First-principles data

amorphous WO3, reaction W-O + H2 → W-H + H-O of one molecule with one W-O bond, at one 1.69 Å bond picked as typical, with the attacked W bonded to 5 O, and the leaving O to 1 W, in the product by r2SCAN+rVV10 (remark: a learned potential made the glass; its cells are open ones, with large voids; reducing the cations instead may be far more favourable; the attacked bond doesn't fully break) -> Bader charge on the attacked W atom 2.88 e, Bader charge of the leaving oxygen -1.09 e, Bader charge of the molecule's attacking hydrogen -0.31 e, QTAIM charge of the transferred H atom 0.68 e